When hcp Mg (space group P6$_3$/mmc, No. 194) is calculated with vdW-DF, the mean density of states in a window of roughly ±0.4 eV centred on E$_F$ is 0.381 states/eV per atom.
When the (10-10) surface of TiSiC2 (space group P63mc) (11.1 Å film) is calculated with PBE, the ionization potential is 3.21 eV.
When the (110) facet of NiPtRu$_2$ (space group P4mm, No. 99) (thickness t = 5.7 Å) is calculated with PBEsol (remark: doubtful: it includes the strain energy of another functional's geometry), the surface energy per unit area is 2.91 J/m².
When a neutral native oxygen interstitial in VTiO$_4$ (space group Pc, No. 7) (vs. pure elements, 36 atoms/cell) is calculated with PBE, the ΔE$_f$ is 2.13 eV.